glassy S59Ge41; r2SCAN+rVV10 (remark: a learned potential made the glass; its conductivities tend to be high); minimum thermal conductivity κ_min at 300 K from the Cahill model 0.41 W/m-K; Cahill-Pohl minimum thermal conductivity at high temperature 0.42 W/m-K; vL 3.07 km s⁻¹; vT 1.74 km s⁻¹
amorphous Si60La24Al16 oxynitride with 59% N; r2SCAN+rVV10 (remark: a learned potential made the glass); minimum thermal conductivity κ_min at 300 K from the Cahill model 1.2 W/m-K; Cahill-Pohl minimum thermal conductivity at high temperature 1.4 W/m-K; vL 6.74 km s⁻¹; vT 3.69 km s⁻¹